DFT results

PBEsol+D3(BJ) run on CuSi in Immm finished: D(E) averaged from about 0.2 eV below to about 0.2 eV above EF = 0.255 states/eV per atom, ⟨vF⟩ = 8.280 10⁵ m/s
r2SCAN run on AlGePtY in Cmcm, -4.5% biaxial strain in the (001) plane, other dimensions held finished: D(E) averaged from about 0.2 eV below to about 0.2 eV above EF = 0.398 states/eV per atom
LDA run on AlCoFe in I4mm finished: D(E) averaged from about 0.2 eV below to about 0.2 eV above EF = 0.683 states/eV per atom, ⟨vF⟩ = 2.906 10⁵ m/s, spin polarisation near the Fermi level = -29.88 %, largest atomic spin magnetic moment = 1.899 μ_B, E_MAE (easy axis > 0) = 0.118 meV/atom, E_MCA/V (easy axis positive) = 1.654 MJ/m³
PBEsol run on HfZrNi2Au in Cmmm finished: D(E) averaged from about 0.2 eV below to about 0.2 eV above EF = 0.586 states/eV per atom